crystal  system  functional  result
wurtzite AlN with 4.17% Sr and 4.17% Ti on the cation sublattice  zero pressure, single Al44Sr2Ti2N48 SQS realization, lowest switching path found with all atoms free to move independently, 48 f.u.  r²SCAN+rVV10  volume per cation site (at the transition state) 21.91 Å³; c/a ratio (at the transition state) 1.602; theoretical band gap (at the transition state) 2.49 eV
oxygen-deficient ferroelectric o-phase Hf0.5Zr0.5O2 (Pca2_1), uncompensated, O-site vacancy fraction 1.56%  on a (001) polar-phase template at 0% epitaxial strain, in its own energetically favored orientation, one Hf16Zr16O63 quasirandom configuration  r²SCAN+rVV10  volume per cation site 33.43 Å³; mean in-plane stress (positive if tensile) 0.0 GPa
Eu-doped polar orthorhombic Hf0.5Zr0.5O2 (Pca2₁) with Eu on 12.5% of cation sites and charge-compensating vacancies on 3.12% of O sites  zero pressure, one Hf14Zr14Eu4O62 SQS  r²SCAN+rVV10  volume per cation site 34.49 Å³; mean polar displacement of the anions from their fluorite sites 0.239 Å
polar orthorhombic (Pca21) HfO2 with Sc on 6.25% of the cation sites and compensating vacancies on 1.56% of the O sites  (001) film at +1% biaxial strain, one quasi-random Hf30Sc2O63 cell, lowest unconstrained path found for polarization reversal in 32 formula units  r²SCAN+rVV10  volume per cation site (at the transition state) 33.66 Å³; theoretical band gap (at the transition state) 4.17 eV